DFT results

GGA-PBEsol gives InB₃P₄ (Cm) (remark: without LO-TO splitting) a highest phonon wavenumber at q = 0 (without LO–TO splitting) of 755 1/cm.
r²SCAN gives AlGa₂MgSr (I-4m2) a DOS near E_F (about ±0.2 eV) of 0.241 states/eV per atom, a direction-averaged ω_p of 4.357 eV, an ω_p (basal plane) of 4.837 eV, a Drude plasma frequency for light polarized along c of 3.188 eV, a product of resistivity and electron mean free path, averaged over directions of 22.07 10⁻¹⁶ Ω m² and a basal-plane resistivity scaling figure of merit (ρ_0λ) of 18.27 10⁻¹⁶ Ω m².
LAK gives Ag₄Nb (I4/m) ((001) in-plane biaxial strain of -3%, no out-of-plane cell relaxation) a DOS near E_F (about ±0.2 eV) of 0.801 states/eV per atom.
GGA-PBEsol gives InPtSc (P-62m) a cell volume per atom of 19 A^3/atom.